Q: What does r²SCAN give for the recoil ejection of H from the surface of (2×1)-reconstructed Si$_{0.5}$Ge$_{0.5}$(100) surface with one H bonded to each dimer atom and 2.4 HCl per nm² added afterward (primary knock-on atom H, 1.84 Å deeper than the outermost atom, 1 H–Ge bond to the slab, directed along the normal toward vacuum, 1.22 nm² cell, 0 K)?
A: The H–Ge bond length to the surface before the recoil is 1.54 angstrom and the atoms-in-molecules (AIM) charge on the kicked H before the impulse is -0.27 e.

Q: What does r²SCAN give for the recoil ejection of H from the surface of initially clean Ge(100)-p(2×2) (asymmetric dimers) with 0.8 HF/nm² added (primary knock-on atom H, 0.14 Å deeper than the outermost atom, 1 H–Ge bond to the slab, directed along the normal toward vacuum, 1.28 nm² cell, 0 K)?
A: The H–Ge bond length to the surface before the recoil is 1.54 angstrom and the atoms-in-molecules (AIM) charge on the kicked H before the impulse is -0.27 e.